First-principles data

Within Boltzmann equation in r2SCAN, with Li's mass set to 1, LiMn(PO4)(OH) (space group P-1) (temperature: 300, mass of: Li, mass: 1.0) is found to have a r²SCAN BTE mode-averaged phonon linewidth normalized by frequency at 300 K with mass substitution on one element of 2.00 %, a wave-like tunneling fraction of the lattice thermal conductivity at 300 K from the Boltzmann transport equation in r2SCAN with the mass of one element altered of 5.08 %, a four-phonon contribution to the total scattering rate of heat-carrying phonons at 300 K with one element's mass modified (BTE, r2SCAN) of 9.4 % and a phonon mean free path at 50% cumulative lattice thermal conductivity at 300 K (BTE, r2SCAN, one element's mass changed) of 31.9 nm.